First-principles data

Formula & Case & Method & Remark & Forward barrier from the local minimum just before the transition state [eV] & Reverse barrier from the local minimum just after the transition state [eV] \\
\hline
reaction Ru(chd)* + O* → Ru(cyclo[CH2CHCHCHCHCH])* + OH* on Ru(10-15) & chd: 1,3-cyclohexadiene & non-spin-polarized r2SCAN+rVV10//rev-vdW-DF2 in VASP & the same calculation in rev-vdW-DF2 missed its lab check; these minima needn't be the lowest & 0.646 & 0.315 \\
the reaction CCHCH2CCCH2CH2CHO* → CCHCH2CCCH2CH2CO* + H* on Ir(211) & - & non-spin-polarized r2SCAN+rVV10//rev-vdW-DF2 in VASP & the same calculation in rev-vdW-DF2 missed its lab check; these minima needn't be the lowest & 0.347 & 0.522 \\